DFT results

## Mo5B2As [I4/mcm]
DFT (r2SCAN) results
elastic stiffness c33: 324.8 GPa
elastic stiffness c44: 139.5 GPa
Poisson's ratio (Hill): 0.314
longitudinal sound speed in the polycrystalline material: 6.741 km s⁻¹
shear sound speed (polycrystalline): 3.513 km s⁻¹
Debye temperature from elastic constants: 500.0 K

## AgNbSe3 [Cmcm], (100) slab, 3.5 Å film
HISS results
theoretical smallest direct gap: 1.697 eV

## CdZnSeTe [Cc], Hg substituting for Zn, 1 in 8
DFT (r2SCAN) results
theoretical largest gap near EF: 1.128 eV
theoretical HOMO-LUMO energy gap ΔEHL: 1.128 eV

## ZrSnS4 [C2/m], neutral vacancy on the sulfur sublattice (next to 2 Sn and 1 Zr), 36-atom cell, from the pure elements
DFT (LDA) results
remark: doubtful: it includes the strain energy of another functional's geometry
defect formation energy: 2.2 eV

## zinc blende ZnSe, iridium substituting for zinc, 1 in 16
DFT (LDA) results
remark: doubtful: it includes the strain energy of another functional's geometry
substitution energy E_sub: 4.3 eV

## ZnPSeS2 [C2/m], two-dimensional structure, 2 layers
r²SCAN+D3(BJ) results
energy of cleavage: 0.3 J m⁻²

## Pd8AuZn2 [C2/m]
hybrid DFT (HSE06) results
remark: doubtful: it includes the strain energy of another functional's geometry
formation enthalpy: -0.4 eV/atom

## Cs2HOCl [P21/m]
WC results
CBM effective mass: 0.41 m_e

## Fe3Co2Pt4Ni [Pmm2]
DFT (r2SCAN) results
mean density of states in a window of roughly ±0.2 eV centred on EF: 0.669 states/eV per atom
spin polarization near the Fermi level: -57.54 %
maximum atom-resolved spin moment: 3.301 Bohr magnetons

## Ti2CrAg [P4/mmm]
DFT (r2SCAN) results
formation enthalpy: 0.1 eV/atom

## CaMgAl4 [F-43m], yttrium substituting for calcium, 1 in 8
SCAN results
remark: doubtful: it includes the strain energy of another functional's geometry
substitution energy E_sub: -0.8 eV

## Fe2Ni5 [R-3m], (11-20) slab, 3.7 Å film
PBEsol+DMFT results
largest long-lived d-shell local moment in the paramagnetic state: 2.714 Bohr magnetons
maximum short-time (τ = 0) d-shell moment: 2.875 Bohr magnetons